| compound | space group | case | method | remark | result |
|---|---|---|---|---|---|
| the reaction TiI4* → TiI3* + I* on Al-terminated Al3Ti(110) precovered with 5.7 C2H5 per nm² | - | 1.4 nm² cell | harmonic transition-state theory on RPBE//rev-vdW-DF2 | the saddle has no imaginary mode on a rigid slab; the program warned about an electronic state; the layer rearranges into a higher form than its reference, and a lower one may exist; may be too fast, as any rise to the separated fragments isn't counted; the reactant is unbound in this method, so this means little | decadic logarithm of the forward rate coefficient in s⁻¹ at 200 °C -8.4; decadic logarithm of the forward rate coefficient in s⁻¹ at 300 °C -4.8; decadic logarithm of the forward rate coefficient in s⁻¹ at 400 °C -2.2 |
| wurtzite AlN | P63mc | titanium at an interstitial site (Ti(i)), orientation-averaged, defect charge +2, spin moment 2 μB, concentration 1·10²⁰ cm⁻³, neglecting scattering by free electrons and holes | PBEsol (partly with r2SCAN force constants) + T-matrix and Boltzmann transport | the same calculation in r2SCAN missed its lab check on dopants that give free carriers; the defect's scattering is probably a little low; leaves out scattering by the defect's spin or reorientation | lattice thermal conductivity at 300 K with a boundary scattering length of 20 nm 24.2 W/m·K; lattice thermal conductivity at 300 K with a boundary scattering length of 100 nm 47.1 W/m·K; lattice thermal conductivity at 300 K with a boundary scattering length of 1000 nm 80.8 W/m·K |
| otherwise H-covered Si(110) | - | band of the Ge-Si stretch of SiH bonded to two Cl and Ge (one mode per cell) at the reacting site after the step SiHCl3(g) → SiHCl2* + Cl* (at two bonded surface atoms (bare Ge and bare Ge)), 1.3 nm² cell | PBEsol | not checked against measurements; the product may have lower forms; rough, from few k-points | IR band intensity per simulation cell (sum over both field directions parallel to the surface) 4.6 km/mol |
| argutite (GeO2) | - | mercury substitutional on germanium (Hg(Ge)), charge +1, spin 1/2, about D2h symmetry, nucleus: Hg with 6 O at 2.00 to 2.08 Å, part of the defect and with the most spin | PBEsol on HSE06 geometries | the isotropic part lacks core polarization | ¹⁹⁹Hg isotropic hyperfine coupling constant A_iso -300 MHz; anisotropic ¹⁹⁹Hg hyperfine constant b (A∥ = a + 2b) 136 MHz |
| bare TiN(100) | - | reaction AlEt3 → AlEt2* + Et* (dissociative adsorption), 1.16 nm² cell | RPBE//r2SCAN+rVV10 | r2SCAN+rVV10 missed its lab check on barriers | activation barrier relative to the adsorbed state 1.20 eV; TS energy vs. separated reactants 1.14 eV; activation energy for the back reaction 0.03 eV |
| gas-phase dissociative ionization e⁻ + LaH(OEt)2 → La(OEt)2⁺ + H + 2 e⁻ | - | - | CCSD(T)//ωB97X-D3(BJ) | not checked against measurements | thermodynamic threshold (T = 0 K) 7.50 eV |
| hydroxylated (-111) face of monoclinic-phase ZrO2 bearing 4.5 bridging OH groups per square nanometer | - | surface Zr atom (bonded to 6 O, and to Cl of the adsorbate; 1.5 Å below the adsorbate-free surface's top heavy atom; one of 2 alike) beside reacted PCl3 (split into ClP (on O) and 2 × Cl (on Zr)), surface coverage 0.75 nm⁻² | r2SCAN on r2SCAN+rVV10 geometries | other products may be lower | Bader atomic charge q(Zr) in the electronic ground state 2.64 e; q_Bader(Zr) with the core hole (hole charge included) 2.67 e; initial-state Zr 3d5/2 CLS range over like atoms (max − min) 0.07 eV |
| amorphous In-Ga-Zn-O (In:Ga:Zn = 1:3:2) | - | H atom (neighbours Ga at 1.67 Å (which has 3 O), Ga at 1.85 Å (3 O); nearest O at 2.69 and 2.70 Å) at an O vacancy holding one H (charge +1; as H on metal; the missing O was bonded to 2 Ga and 1 Zn; nearest metals Ga at 1.8 Å, Ga at 1.9 Å, Zn at 2.2 Å, Ga at 2.9 Å and Zn at 3.4 Å) | LAK on r2SCAN geometries | such values missed their lab check, which had only other elements; a learned potential made the glass | ²H QCC (C_Q) 0.076 MHz; ηQ 0.16 |
| methyl-terminated OSG (SiCOH) with Me/Si ≈ 0.33 (Si30C10O55H30 cell) | - | reaction Si-O + H2S → Si-SH + H-O of one molecule with one Si-O bond, one representative site, d(Si–O) = 1.62 Å, ∠Si–O–Si = 137°, attacked Si bound to 4 O, leaving O to 2 Si | rev-vdW-DF2 on r2SCAN+rVV10 geometries | not checked against measurements; the glass is a bond-switching model | relative energy ΔE of the reactant complex (free gas + empty glass = 0) 0.00 eV |
| amorphous In-Ga-Zn-O (In:Ga:Zn = 2:3:1) | - | In atom (bonded to 5 O; to 6 O without the defect; 2.97 Å from the defect) at an O vacancy holding one H (charge -1; as H on metal; the missing O was bonded to 1 In, 2 Ga and 1 Zn; nearest metals Ga at 1.6 Å, Ga at 1.8 Å, Zn at 2.5 Å, In at 2.8 Å and Ga at 3.3 Å) | LAK on r2SCAN geometries | such values missed their lab check, which had only other elements; a learned potential made the glass; metals trap two of the electrons, and in HSE06 such forms are almost never as stable as charge +1 | ¹¹⁵In quadrupolar coupling constant C_Q 184 MHz |
| c-BN | - | titanium substitutional on boron (Ti(B)), charge 0, spin 1/2, about D2d symmetry, nucleus: Ti with 4 N at 1.85 Å, part of the defect and with the most spin | PBEsol on HSE06 geometries | - | Voronoi spin population of the atom 0.803 electrons |
| HfN | Fm-3m | free-standing 0.61 nm diameter [111] nanowire, 20 atoms per repeat, as Hf10N10 | RPBE on rescaled r2SCAN geometries | this method missed its lab check on elements' work functions; partly reconstructed from the ideal cut; counted from a Fermi level inside its gap | WF 3.02 eV |
| zinc-blende GaP | F-43m | Te on P's site next to Zn on Ga's site, charge 0, atom: Ga with 3 P at 2.34 Å and 1 Te at 2.61 Å, 2.6 Å from the defect | PBEsol ΔSCF on r2SCAN geometries | such values missed their lab check, which had only other elements; one k-point can split like atoms by about 0.3 eV | Ga 2p core-electron binding energy shift (ΔCEBE) relative to the pristine lattice 0.19 eV |
| isolated slab with 6 metal-atom layers built from bulk P21/c ZrO2 in the (-111) orientation | - | 2 H2O per face per 44 Å² cell, 2 La_Zr and 1 O vacancy, dopants in the central layers | PBEsol on r2SCAN+rVV10 geometries | not checked against measurements; sensitive to the arrangement of H | absolute change on doping in the vacuum-level difference between the two faces 0.29 eV |
| HfO2 with an interfacial layer of SiO2 on Si0.75Ge0.25(001) strained to match silicon | - | Si atom (bonded to 1 H at 1.48 Å, 2 Si at 2.32 to 2.33 Å and 1 Ge at 2.38 Å; bonded to the added H; 1.6 Å into the Si0.75Ge0.25 from the Si0.75Ge0.25/SiO2 interface at the channel's upper face) at a Si vacancy with added 3 H (charge 0; spin moment 1 μB; 2.9 Å into the Si0.75Ge0.25 from the Si0.75Ge0.25/SiO2 interface at the channel's upper face) in a stack | PBEsol ΔSCF on HSE06 geometries | atoms' shifts narrowly missed their lab check; one small model of the interface; the alloy is an ordered stand-in; the mean of any spin-split line; the frozen core made Si's shifts 12% too large in test molecules | Si 2p core-level shift (CLS) from the mean binding energy inside the Si0.75Ge0.25 in the absence of the defect -0.16 eV |
| an interstitial O2 molecule in amorphous In-Ga oxide (In:Ga = 2:1) | - | at a site beside a void where it rests at charge 0 as a triplet O2 molecule, with O bonded to In at 2.33 Å, In at 2.52 Å, and O bonded to In at 2.64 Å, In at 2.65 Å, Fermi level at the conduction band minimum, against O2 gas | HSE06 | a learned potential made the glass; not checked against measurements, and a related check on crystals missed; without dispersion; one site in one model | E_f (q = -1) 1.13 eV; E_f (q = -2) 0.32 eV |